{"formula": "AlSnZr₆", "sg": "Pm-3", "xc": "rev-vdW-DF2", "mean density of states in a window of roughly ±0.4 eV centred on EF [states/eV per atom]": 1.233}
{"formula": "Ag₄AlMgSc₂", "sg": "P4/nmm", "case": "2 + 2 superlattice", "xc": "DFT-PBEsol", "mean density of states in a window of roughly ±0.4 eV centred on EF [states/eV per atom]": 0.510}
{"formula": "Au₃Ir₄Pd₃", "sg": "Pmmn", "case": "2 + 2 superlattice", "xc": "DFT-PBE", "mean density of states in a window of roughly ±0.4 eV centred on EF [states/eV per atom]": 1.241}
{"formula": "Se₄TiZr", "sg": "P-3m1", "xc": "DFT (LDA)", "mean density of states in a window of roughly ±0.4 eV centred on EF [states/eV per atom]": 0.287, "Hill-averaged shear modulus GH [GPa]": 27.67, "polycrystalline Young's modulus (Hill) [GPa]": 67.60, "elastic stiffness c11 [GPa]": 117.2, "elastic stiffness c12 [GPa]": 25.21, "elastic stiffness c13 [GPa]": 14.28}
{"formula": "Hf₂Zn", "sg": "I4/mmm", "xc": "DFT-r2SCAN", "mean density of states in a window of roughly ±0.4 eV centred on EF [states/eV per atom]": 0.631}
{"formula": "CaLaPbSn₅", "sg": "Pmm2", "case": "3 + 3 superlattice", "xc": "DFT-PBE", "mean density of states in a window of roughly ±0.4 eV centred on EF [states/eV per atom]": 0.518}
{"formula": "Co₂CrSb₂Ti", "sg": "R3m", "xc": "DFT-r2SCAN", "remark": "doubtful", "mean density of states in a window of roughly ±0.4 eV centred on EF [states/eV per atom]": 0.401, "near-EF spin polarization [%]": 81.06, "maximum spin magnetic moment on a single atom [μB]": 3.078}
{"formula": "Ta₂TiW₂Zr", "sg": "Pmma", "case": "1 + 1 superlattice", "xc": "DFT-PBE", "mean density of states in a window of roughly ±0.4 eV centred on EF [states/eV per atom]": 0.729}
{"formula": "S₂Se₂TiZr", "sg": "P3m1", "case": "4 + 4 superlattice", "xc": "PBE+D3(BJ)", "mean density of states in a window of roughly ±0.4 eV centred on EF [states/eV per atom]": 0.237, "Hill-averaged shear modulus GH [GPa]": 28.86, "polycrystalline Young's modulus (Hill) [GPa]": 69.49, "VRH Poisson's ratio": 0.204}
{"formula": "NbSc₂Si₄V", "sg": "Pm", "case": "1 + 1 superlattice", "xc": "optB88-vdW", "mean density of states in a window of roughly ±0.4 eV centred on EF [states/eV per atom]": 0.469}
{"formula": "Hf₅Nb₂Ti₅", "sg": "Pm", "case": "1 + 1 superlattice", "xc": "DFT-PBE", "mean density of states in a window of roughly ±0.4 eV centred on EF [states/eV per atom]": 1.380}
{"formula": "AsGa₂N", "sg": "P3m1", "xc": "LAK", "mean density of states in a window of roughly ±0.4 eV centred on EF [states/eV per atom]": 0.100}
{"formula": "Al₂CuNi₂RuTi₂", "sg": "P4mm", "case": "1 + 1 superlattice", "xc": "WC", "mean density of states in a window of roughly ±0.4 eV centred on EF [states/eV per atom]": 0.610, "near-EF spin polarization [%]": 6.04, "maximum spin magnetic moment on a single atom [μB]": 0.264}
{"formula": "FeMnNiPt", "sg": "R3m", "xc": "LDA (VWN)", "remark": "not the ground state; doubtful: the average over energy may be far from the value at the Fermi level itself, and can even change the other way", "mean density of states in a window of roughly ±0.4 eV centred on EF [states/eV per atom]": 1.343}
{"formula": "NiPdSe₂Te₂", "sg": "P2/m", "case": "1 + 1 superlattice", "xc": "DFT (LDA)", "mean density of states in a window of roughly ±0.4 eV centred on EF [states/eV per atom]": 0.481}
{"formula": "CoNiAl2", "sg": "P4/mmm", "xc": "DFT (LDA)", "mean density of states in a window of roughly ±0.4 eV centred on EF [states/eV per atom]": 0.568, "near-EF spin polarization [%]": 0.20, "maximum spin magnetic moment on a single atom [μB]": 0.373}